Relaxed structures from a DFT study of the N vacancy at the perfect basal screw dislocation in AlN (P63mc)

They can include metastable forms and reference structures, such as a clean host or a free molecule. Learned potentials proposed many of the starting structures, and made any amorphous part.

The defect in the perfect supercell (Al288N287, charge -3), relaxed in r2SCAN:
575
Lattice="16.144 -14.9349 0 16.144 14.9349 0 0 0 12.4276" pbc="T T T"
N 17.818 -12.926 0.001
N 19.722 -10.588 0.014
N 14.332 -10.545 0.001
Al 12.543 -9.969 -0.001
Al 17.943 -10.029 0.003
N 12.537 -8.067 0
N 17.928 -8.087 0.002
N 23.335 -8.062 0.002
Al 8.954 -7.481 0
Al 14.333 -7.481 0
Al 19.729 -7.528 0.003
N 8.96 -5.588 0.001
N 14.335 -5.579 0.001
N 19.729 -5.604 0.002
N 25.125 -5.582 0
Al 12.54 -4.99 0.001
Al 17.936 -5.019 0.001
Al 23.324 -5.014 0.001
N 7.166 -3.101 0.001
N 12.547 -3.091 0.002
N 17.936 -3.111 0.001
N 23.324 -3.108 0
Al 8.937 -2.481 0.002
Al 14.34 -2.512 0.001
Al 19.731 -2.528 0.001
N 8.962 -0.587 0.005
N 14.348 -0.612 0.002
N 19.73 -0.625 0
Al 7.099 -0.004 0.004
Al 12.549 -0.017 0.002
Al 17.936 -0.035 0.001
Al 23.318 -0.032 -0.001
N 7.187 1.913 0.015
N 12.564 1.884 0.003
N 17.939 1.864 0.001
N 23.314 1.867 -0.001
Al 3.578 2.255 0.015
Al 8.965 2.474 0.006
Al 14.353 2.466 0.002
Al 19.731 2.453 0
N 19.732 4.348 -0.001
N 8.991 4.384 0.005
N 14.36 4.364 0.001
N 25.106 4.361 -0.001
Al 17.94 4.946 -0.001
Al 23.313 4.947 0
Al 7.187 4.963 0.002
Al 12.567 4.963 0.002
N 23.314 6.836 0.001
N 12.57 6.862 0.001
Al 8.979 7.45 0.001
Al 14.365 7.455 -0.001
Al 4.555 0.042 1.378
Al 20.622 -10.029 1.548
Al 17.034 -7.502 1.55
Al 6.241 -2.462 1.538
Al 27.818 -2.502 1.549
N 0.944 -0.581 1.487
Al 31.438 -0.003 1.519
Al 20.623 9.935 1.543
Al 15.274 9.957 1.546
N 15.262 11.853 1.546
Al 17.083 12.458 1.514
N 15.218 -13.036 1.56
Al 17.015 -12.426 1.557
N 11.645 -10.56 1.554
N 17.013 -10.518 1.581
Al 15.232 -9.96 1.557
N 9.852 -8.077 1.554
N 15.226 -8.058 1.555
N 20.633 -8.087 1.56
Al 11.642 -7.478 1.554
Al 22.422 -7.507 1.556
N 6.279 -5.61 1.551
N 11.645 -5.58 1.555
N 17.031 -5.59 1.554
N 22.426 -5.593 1.556
Al 9.846 -4.982 1.552
Al 15.238 -5.003 1.554
Al 20.629 -5.02 1.552
Al 26.024 -4.996 1.552
N 4.485 -3.147 1.558
N 9.856 -3.086 1.554
N 15.241 -3.1 1.555
N 20.63 -3.112 1.554
N 26.019 -3.096 1.552
Al 11.642 -2.498 1.555
Al 17.037 -2.523 1.554
Al 22.425 -2.525 1.553
N 6.385 -0.592 1.632
N 11.66 -0.6 1.557
N 17.039 -0.621 1.554
N 22.421 -0.622 1.553
N 27.8 -0.604 1.552
Al 9.85 -0.009 1.555
Al 15.244 -0.027 1.554
Al 20.628 -0.037 1.553
Al 26.011 -0.023 1.552
N 9.879 1.896 1.562
N 15.251 1.873 1.555
N 20.627 1.862 1.554
N 26.001 1.877 1.553
Al 6.3 2.506 1.579
Al 11.664 2.474 1.557
Al 17.043 2.458 1.554
Al 22.419 2.456 1.553
Al 27.797 2.474 1.552
N 6.312 4.415 1.564
N 11.676 4.377 1.557
N 17.045 4.353 1.554
N 22.419 4.351 1.554
Al 20.627 4.945 1.554
Al 9.878 4.966 1.556
Al 15.254 4.956 1.554
Al 25.998 4.961 1.553
N 20.627 6.833 1.555
N 9.882 6.87 1.556
N 15.254 6.851 1.553
Al 17.05 7.444 1.553
Al 22.416 7.443 1.551
Al 11.675 7.455 1.554
N 17.049 9.327 1.557
N 11.674 9.355 1.552
N 4.541 2.012 1.654
N 3.623 -0.578 3.034
Al 1.837 0.01 3.038
N 17.935 -13.017 3.104
Al 14.341 -12.457 3.106
N 14.329 -10.551 3.111
N 19.715 -10.516 3.138
Al 12.543 -9.969 3.107
Al 17.928 -9.958 3.117
N 12.539 -8.067 3.108
N 17.928 -8.053 3.115
N 23.335 -8.059 3.117
Al 8.954 -7.479 3.106
Al 14.336 -7.48 3.109
Al 19.734 -7.504 3.106
N 8.958 -5.584 3.107
N 14.336 -5.579 3.11
N 19.73 -5.591 3.109
N 25.125 -5.58 3.107
Al 7.157 -4.979 3.099
Al 12.541 -4.99 3.108
Al 17.934 -5.014 3.106
Al 23.326 -5.008 3.106
N 7.17 -3.094 3.106
N 12.548 -3.091 3.108
N 17.935 -3.108 3.108
N 23.325 -3.104 3.106
N 28.714 -3.088 3.102
Al 3.604 -2.475 3.06
Al 8.951 -2.489 3.108
Al 14.341 -2.51 3.108
Al 19.731 -2.527 3.106
Al 25.121 -2.514 3.105
N 9.008 -0.593 3.134
N 14.351 -0.61 3.109
N 19.73 -0.624 3.107
N 25.112 -0.613 3.105
N 30.511 -0.592 3.086
Al 7.21 0.012 3.141
Al 12.553 -0.016 3.11
Al 17.936 -0.034 3.107
Al 23.319 -0.032 3.106
Al 28.718 -0.013 3.097
N 7.214 1.916 3.137
N 12.566 1.885 3.112
N 17.939 1.865 3.108
N 23.314 1.867 3.107
N 28.687 1.888 3.107
Al 3.595 2.509 3.13
Al 8.987 2.487 3.12
Al 14.356 2.468 3.109
Al 19.731 2.455 3.107
Al 25.108 2.466 3.105
N 8.991 4.391 3.116
N 14.361 4.367 3.109
N 19.732 4.35 3.108
N 25.103 4.364 3.106
Al 17.941 4.95 3.107
Al 7.187 4.971 3.116
Al 12.569 4.966 3.109
Al 23.311 4.955 3.107
N 17.939 6.84 3.108
N 23.311 6.848 3.109
N 12.572 6.866 3.108
Al 19.731 7.444 3.106
Al 8.981 7.452 3.11
Al 14.366 7.459 3.104
N 19.729 9.327 3.108
N 14.365 9.356 3.102
Al 12.576 9.949 3.103
Al 17.949 9.955 3.096
N 17.945 11.848 3.095
Al 14.375 12.445 3.093
N 4.48 -3.08 4.648
N 0.919 -0.581 4.626
Al 4.489 0.001 4.615
Al 31.415 -0.005 4.641
Al 20.622 9.961 4.648
Al 17.064 12.456 4.642
N 15.24 -13.037 4.657
Al 17.044 -12.455 4.655
N 11.644 -10.56 4.66
N 17.025 -10.547 4.668
Al 15.237 -9.97 4.66
Al 20.628 -9.962 4.671
N 9.852 -8.074 4.66
N 15.233 -8.065 4.662
N 20.635 -8.057 4.67
Al 11.643 -7.479 4.66
Al 17.032 -7.484 4.664
Al 22.429 -7.486 4.666
N 6.272 -5.588 4.659
N 11.646 -5.58 4.662
N 17.03 -5.581 4.664
N 22.428 -5.582 4.663
Al 9.848 -4.985 4.66
Al 15.236 -4.998 4.662
Al 20.629 -5.011 4.661
Al 26.024 -4.995 4.66
N 9.86 -3.09 4.664
N 15.241 -3.097 4.662
N 20.63 -3.106 4.661
N 26.02 -3.095 4.659
Al 6.272 -2.485 4.652
Al 11.648 -2.501 4.664
Al 17.037 -2.52 4.661
Al 22.425 -2.522 4.659
Al 27.819 -2.502 4.655
N 6.292 -0.587 4.675
N 11.674 -0.602 4.671
N 17.04 -0.619 4.661
N 22.42 -0.621 4.659
N 27.809 -0.603 4.651
Al 9.879 -0.005 4.676
Al 15.246 -0.025 4.662
Al 20.627 -0.036 4.66
Al 26.015 -0.022 4.656
N 4.489 1.906 4.68
N 9.888 1.898 4.675
N 15.252 1.874 4.663
N 20.626 1.863 4.66
N 26.001 1.878 4.659
Al 6.278 2.486 4.666
Al 11.671 2.479 4.668
Al 17.044 2.461 4.662
Al 22.418 2.459 4.659
Al 27.796 2.473 4.658
N 6.284 4.395 4.669
N 11.677 4.38 4.665
N 17.046 4.357 4.662
N 22.417 4.356 4.66
Al 9.88 4.969 4.667
Al 15.257 4.962 4.661
Al 20.626 4.953 4.66
Al 25.997 4.963 4.659
N 20.626 6.844 4.66
N 9.883 6.871 4.665
N 15.257 6.86 4.659
Al 11.676 7.457 4.661
Al 17.052 7.458 4.657
Al 22.413 7.455 4.658
N 11.675 9.357 4.658
N 17.05 9.352 4.657
Al 15.265 9.956 4.655
N 15.259 11.852 4.653
N 17.933 -13.032 6.21
Al 14.347 -12.457 6.209
N 14.332 -10.553 6.212
N 19.728 -10.545 6.22
Al 12.544 -9.97 6.212
Al 17.934 -9.973 6.216
N 12.541 -8.068 6.213
N 17.932 -8.064 6.215
N 23.332 -8.065 6.219
Al 8.954 -7.478 6.213
Al 14.337 -7.482 6.214
Al 19.73 -7.489 6.22
N 8.957 -5.583 6.215
N 14.337 -5.581 6.215
N 19.728 -5.583 6.217
N 25.124 -5.581 6.214
Al 7.159 -4.981 6.214
Al 12.541 -4.991 6.215
Al 17.933 -5.004 6.216
Al 23.326 -5.003 6.216
N 7.169 -3.088 6.213
N 12.55 -3.093 6.217
N 17.935 -3.102 6.216
N 23.325 -3.101 6.214
N 28.712 -3.088 6.21
Al 3.595 -2.477 6.208
Al 8.955 -2.493 6.217
Al 14.342 -2.51 6.217
Al 19.731 -2.524 6.215
Al 25.12 -2.512 6.211
N 3.6 -0.583 6.187
N 8.976 -0.593 6.221
N 14.355 -0.61 6.218
N 19.731 -0.623 6.214
N 25.11 -0.613 6.207
N 30.502 -0.592 6.198
Al 1.809 -0.003 6.204
Al 7.17 0 6.227
Al 12.56 -0.015 6.222
Al 17.937 -0.034 6.215
Al 23.318 -0.031 6.211
Al 28.711 -0.013 6.206
N 7.185 1.905 6.223
N 12.57 1.886 6.22
N 17.939 1.865 6.214
N 23.313 1.868 6.211
N 28.691 1.889 6.21
Al 3.59 2.477 6.223
Al 8.972 2.481 6.222
Al 14.358 2.47 6.217
Al 19.731 2.457 6.213
Al 25.105 2.467 6.21
N 8.982 4.386 6.218
N 14.362 4.369 6.215
N 19.731 4.352 6.212
N 25.101 4.366 6.211
Al 7.18 4.964 6.222
Al 12.57 4.967 6.217
Al 17.942 4.957 6.213
Al 23.31 4.958 6.212
N 12.572 6.866 6.215
N 17.942 6.851 6.212
N 23.309 6.853 6.212
Al 8.98 7.451 6.217
Al 14.366 7.46 6.213
Al 19.734 7.457 6.211
N 19.734 9.349 6.207
N 14.364 9.357 6.21
Al 12.574 9.948 6.212
Al 17.946 9.96 6.211
N 17.94 11.854 6.206
Al 14.37 12.445 6.208
N 15.233 -13.036 7.761
Al 17.041 -12.46 7.77
N 11.642 -10.558 7.762
N 17.024 -10.549 7.761
Al 15.238 -9.97 7.764
Al 20.626 -9.976 7.777
N 9.851 -8.074 7.766
N 15.233 -8.065 7.766
N 20.634 -8.065 7.768
Al 11.642 -7.478 7.766
Al 17.034 -7.488 7.769
Al 22.427 -7.491 7.771
N 6.272 -5.591 7.767
N 11.645 -5.58 7.768
N 17.031 -5.583 7.768
N 22.427 -5.585 7.768
Al 9.847 -4.984 7.77
Al 15.237 -4.999 7.769
Al 20.629 -5.012 7.772
Al 26.022 -4.997 7.768
N 4.479 -3.092 7.757
N 9.858 -3.088 7.771
N 15.241 -3.098 7.77
N 20.63 -3.107 7.769
N 26.017 -3.097 7.765
Al 6.265 -2.488 7.777
Al 11.646 -2.5 7.771
Al 17.037 -2.52 7.77
Al 22.425 -2.522 7.768
Al 27.815 -2.503 7.763
N 0.904 -0.581 7.759
N 6.285 -0.593 7.764
N 11.662 -0.601 7.771
N 17.041 -0.619 7.77
N 22.422 -0.621 7.766
N 27.793 -0.604 7.752
Al 4.481 -0.005 7.79
Al 9.858 -0.007 7.778
Al 15.247 -0.025 7.771
Al 20.628 -0.036 7.767
Al 26.006 -0.021 7.76
Al 31.406 -0.006 7.765
N 4.486 1.903 7.761
N 9.879 1.895 7.771
N 15.253 1.874 7.77
N 20.627 1.863 7.766
N 25.997 1.879 7.762
Al 6.273 2.477 7.782
Al 11.665 2.476 7.771
Al 17.044 2.46 7.767
Al 22.419 2.458 7.765
Al 27.791 2.476 7.759
N 6.284 4.388 7.772
N 11.674 4.378 7.769
N 17.046 4.356 7.764
N 22.418 4.353 7.764
Al 20.626 4.95 7.763
Al 9.876 4.965 7.772
Al 15.257 4.961 7.768
Al 25.996 4.963 7.765
N 20.627 6.84 7.76
N 9.882 6.868 7.769
N 15.257 6.857 7.766
Al 11.674 7.455 7.768
Al 17.051 7.456 7.766
Al 22.413 7.453 7.767
N 17.049 9.348 7.761
N 11.673 9.355 7.765
Al 15.265 9.956 7.767
Al 20.621 9.958 7.771
N 15.256 11.851 7.762
Al 17.062 12.46 7.774
N 17.921 -13.021 9.319
Al 14.33 -12.449 9.308
N 14.326 -10.546 9.312
N 19.718 -10.542 9.31
Al 12.54 -9.967 9.317
Al 17.932 -9.973 9.316
N 12.538 -8.066 9.319
N 17.93 -8.062 9.317
N 23.332 -8.067 9.32
Al 8.954 -7.479 9.32
Al 14.335 -7.482 9.32
Al 19.733 -7.509 9.331
N 8.959 -5.586 9.321
N 14.336 -5.58 9.32
N 19.73 -5.595 9.324
N 25.123 -5.583 9.321
Al 7.157 -4.981 9.328
Al 12.54 -4.991 9.323
Al 17.934 -5.015 9.325
Al 23.325 -5.009 9.324
N 7.172 -3.095 9.32
N 12.548 -3.092 9.324
N 17.936 -3.109 9.323
N 23.324 -3.105 9.321
N 28.706 -3.092 9.316
Al 8.945 -2.487 9.327
Al 14.341 -2.511 9.324
Al 19.731 -2.527 9.323
Al 25.119 -2.514 9.319
N 3.598 -0.598 9.302
N 8.969 -0.592 9.32
N 14.348 -0.611 9.323
N 19.731 -0.624 9.321
N 25.111 -0.613 9.316
N 30.455 -0.594 9.292
Al 7.138 -0.005 9.344
Al 12.55 -0.016 9.326
Al 17.937 -0.034 9.323
Al 23.318 -0.031 9.319
Al 28.685 -0.009 9.306
N 7.193 1.902 9.319
N 12.564 1.884 9.324
N 17.939 1.865 9.321
N 23.314 1.867 9.319
N 28.675 1.892 9.311
Al 3.591 2.464 9.337
Al 8.968 2.476 9.326
Al 14.354 2.467 9.323
Al 19.732 2.455 9.32
Al 25.107 2.465 9.318
N 19.732 4.349 9.317
N 8.985 4.383 9.322
N 14.361 4.366 9.32
N 25.104 4.363 9.318
Al 17.94 4.947 9.319
Al 7.179 4.959 9.33
Al 12.568 4.963 9.323
Al 23.312 4.951 9.317
N 17.937 6.835 9.316
N 23.312 6.842 9.315
N 12.57 6.863 9.321
Al 8.978 7.448 9.323
Al 19.729 7.435 9.314
Al 14.365 7.456 9.321
N 19.725 9.311 9.305
N 14.363 9.351 9.318
Al 12.574 9.947 9.32
Al 17.949 9.952 9.322
N 17.939 11.836 9.317
Al 14.367 12.445 9.321
Al 3.596 -2.465 9.351
Al 1.831 -0.003 9.373
N 4.513 -3.195 10.814
N 0.777 -0.592 10.813
N 4.51 1.965 10.836
N 15.198 -13.023 10.856
Al 17.009 -12.43 10.865
N 11.645 -10.559 10.872
N 17.011 -10.521 10.854
Al 15.231 -9.963 10.87
Al 20.618 -10.041 10.897
N 9.851 -8.077 10.873
N 15.225 -8.06 10.874
N 20.631 -8.094 10.877
Al 11.641 -7.478 10.874
Al 17.035 -7.506 10.88
Al 22.419 -7.509 10.877
N 6.288 -5.624 10.875
N 11.645 -5.58 10.875
N 17.031 -5.593 10.876
N 22.425 -5.595 10.875
Al 9.845 -4.983 10.876
Al 15.238 -5.004 10.876
Al 20.628 -5.02 10.879
Al 26.023 -4.997 10.874
N 9.855 -3.087 10.878
N 15.242 -3.101 10.876
N 20.63 -3.112 10.876
N 26.017 -3.097 10.872
Al 6.235 -2.467 10.886
Al 11.641 -2.499 10.877
Al 17.037 -2.523 10.876
Al 22.424 -2.525 10.875
Al 27.816 -2.503 10.871
N 6.281 -0.601 10.865
N 11.656 -0.6 10.877
N 17.04 -0.621 10.875
N 22.421 -0.623 10.873
N 27.796 -0.602 10.869
Al 9.844 -0.01 10.882
Al 15.244 -0.027 10.877
Al 20.628 -0.037 10.874
Al 26.008 -0.022 10.872
Al 31.349 0.009 10.851
N 9.876 1.894 10.878
N 15.251 1.872 10.876
N 20.627 1.862 10.874
N 25.999 1.877 10.872
Al 6.266 2.466 10.881
Al 11.661 2.473 10.878
Al 17.043 2.457 10.875
Al 22.42 2.456 10.873
Al 27.795 2.475 10.871
N 6.303 4.394 10.88
N 11.675 4.376 10.875
N 17.045 4.352 10.873
N 22.42 4.351 10.872
Al 20.627 4.944 10.872
Al 9.876 4.962 10.877
Al 15.254 4.956 10.875
Al 25.997 4.961 10.873
N 20.627 6.832 10.868
N 9.881 6.867 10.875
N 15.253 6.85 10.873
Al 17.05 7.443 10.87
Al 22.42 7.434 10.874
Al 11.673 7.453 10.875
N 17.048 9.326 10.865
N 11.673 9.353 10.873
Al 20.63 9.905 10.863
Al 15.271 9.954 10.873
N 15.253 11.84 10.867
Al 17.079 12.473 10.887
Al 4.265 -0.077 11.247
Al 1.915 0.042 12.27
Al 14.346 -12.451 12.426
Al 7.157 -4.985 12.426
N 28.71 -3.091 12.424
Al 25.119 -2.515 12.426
Al 3.627 -2.393 12.356
N 25.111 -0.614 12.426
N 30.476 -0.592 12.422
Al 28.699 -0.009 12.426
N 28.684 1.892 12.425
Al 25.108 2.464 12.426
N 17.937 6.834 12.426
Al 19.732 7.431 12.425
N 14.364 9.349 12.426
N 19.735 9.303 12.422
Al 12.577 9.947 12.425
Al 17.952 9.934 12.423
N 17.929 11.788 12.424
Al 14.372 12.444 12.417
